r2SCAN+rVV10 predicts that monoclinic Hf0.5Zr0.5O2 of space group P21/c doped with La (12.5% of cation sites) and Ti (6.25% of cation sites), compensated by vacancies on 3.12% of O sites (fully relaxed Hf13Zr13La4Ti2O62 supercell, one special quasi-random structure) has a mean bond distance of La to its bonded neighbours of 2.390 Å.